Computed values

According to r²SCAN, averaged at 300 K, over all directions, tetragonal Ag₂CdS₄Si [I4̄2m] has a mean hole effective mass mh* of 1.17 m_0.

At the r²SCAN level, the (112̄0) rhombohedral intermetallic Y₂Zn₁₇ surface [R3̄m] shows an E_surf of 1.25 J/m².

According to HSE, tetragonal As₄FO₈Ta [P4mm] has a calculated minimum vertical gap between the valence and conduction bands of 4.53 eV, a bandgap calculated with spin–orbit coupling (SOC) of 3.83 eV, a density ρ of 4.07 g/cm3 and a signed distance to the hull of all other phases (positive above) of 94 meV/atom.

According to r²SCAN, rhombohedral palladium sulfide Pd₃S₈ [R3̄] has a bulk modulus B0 of 76 GPa.

At the r²SCAN+rVV10 level, tetragonal calcium lanthanum arsenide CaLaAs₂ [P4/mmm] shows a ΔHf of -1.39 eV/atom.

At the PBE0 level, rhombohedral sodium scandium titanium oxide NaScTi₂O₆ [R3] shows a cell volume per atom of 11.1 Å3/atom.

According to r²SCAN, orthorhombic cesium lithium tantalum oxide Cs₂LiTaO₄ [Cmc2₁] has a cell volume per atom of 20.5 Å3/atom.

At the PBEsol, harmonic level, ε-NTa [P6̄2m] shows a lowest zone-centre optic phonon wavenumber calculated with PBEsol (negative when imaginary) of 148 cm-1, a PBEsol maximum zone-center phonon frequency without the nonanalytic term of 703 cm-1, a min ωph(q) over cell-doubling q (PBEsol, < 0 if imaginary) of 103 cm-1, a PBEsol frequency of the most unstable phonon mode (negative, or 0 if no mode is unstable) of 0 cm-1, a maximum phonon frequency (PBEsol) of 708 cm-1 and an average phonon frequency (PBEsol) of 401 cm-1.

According to r²SCAN, BeGa2O4 [Pnma] has a bulk modulus B0 of 117 GPa.

At the r²SCAN level, the (120) surface of Nb3Ge [P42/n] shows an E_surf of 2.19 J/m².

According to GGA-PBEsol, the (210) cubic intermetallic Nb₆AlSn surface [Pm3̄] has an electron work function of 4.25 eV.

According to GGA-PBEsol, cubic intermetallic ScCu₂Al [Fm3̄m] has a shear elastic modulus of 55 GPa and an elastic modulus of 144 GPa.

According to B3LYP, orthorhombic AlC₂LiN₄ [Pbcn] has a static dielectric constant of 11.8.

At the r²SCAN level, hexagonal N₆Si₂Ta₃ [P6₃/mmc] shows a total magnetic moment per atom of 0.00 μB per atom.

At the r²SCAN level, orthorhombic scandium titanium vanadium boride ScTi₂VB₈ [Fmmm] shows a density ρ of 4.46 g/cm3, a signed distance to the hull of all other phases (positive above) of 22 meV/atom, a cohesion energy of 6.59 eV/atom and a DOS at the Fermi level of 0.16 per eV per atom.

At the r²SCAN+rVV10 level, Zr3Co3CuSnBi2 [P3m1] shows a cell volume per atom of 17.9 Å3/atom.